| crystal | space group | case | method | result |
|---|---|---|---|---|
| AlIn₃P₃Sb | Pm | -1.2% uniaxial strain along [100] | PET-MAD-S 1.6 (machine-learned potential) | lowest q = 0 optical phonon frequency ν_opt (minus sign if imaginary) 50.22 1/cm |
| TiV₂Ga₄ | I4/mmm | - | SevenNet-l3i5 (machine-learned potential) | lowest q = 0 optical phonon frequency ν_opt (minus sign if imaginary) 108.8 1/cm |
| AgInTe2 | I-42d | - | HISS | lowest q = 0 optical phonon frequency ν_opt (minus sign if imaginary) 34.37 1/cm |
| CNH₆F | R3m | +0.5% biaxial strain in the (0001) plane | PBEsol+D3(BJ) | lowest q = 0 optical phonon frequency ν_opt (minus sign if imaginary) 142.5 1/cm |
| In3AlPAs3 | Pmm2 | at 4 GPa | r2SCAN meta-GGA | lowest q = 0 optical phonon frequency ν_opt (minus sign if imaginary) 43.01 1/cm |
| Rb₂Cu₂OSe | Amm2 | - | r2SCAN+D3(BJ) | lowest q = 0 optical phonon frequency ν_opt (minus sign if imaginary) -29.64 1/cm; relative permittivity εr (electronic contribution, averaged over directions) 3.962; n∞ (orientational average) 1.990 |
| In₂S₃ (indium sulphide) | R-3c | -2% biaxial strain in the (11-20) plane | GGA-PBEsol | lowest q = 0 optical phonon frequency ν_opt (minus sign if imaginary) 61.91 1/cm |
| LuBiO₄ | C2/c | on the lattice of ScBiO4 | SevenNet-l3i5 (machine-learned potential) | lowest q = 0 optical phonon frequency ν_opt (minus sign if imaginary) 72.40 1/cm |
| BaPtZn₂Ge | I4mm | - | HSE06 hybrid DFT | lowest q = 0 optical phonon frequency ν_opt (minus sign if imaginary) 70.48 1/cm |
| TlScF₆ | R-3 | at 10 GPa | HSE06 hybrid DFT | lowest q = 0 optical phonon frequency ν_opt (minus sign if imaginary) 63.10 1/cm |
| MoRu₅Si₄ | P4/mmm | - | HSE06 hybrid DFT | lowest q = 0 optical phonon frequency ν_opt (minus sign if imaginary) 35.46 1/cm |
| PbSiGe₂ | C2/m | - | DFT-LDA | lowest q = 0 optical phonon frequency ν_opt (minus sign if imaginary) 36.32 1/cm |